Simulation summary

K3Au2 (space group Immm) by r2SCAN → reflectance at a wavelength of 450 nm 25 %, reflectance at a wavelength of 550 nm 17 %, reflectance at a wavelength of 633 nm 27 %, reflectance at a wavelength of 650 nm 30 %
stannous metaphosphate (SnP2O6) (space group Pbca) by r²SCAN+rVV10 → mean atomic volume 15.0 A^3/atom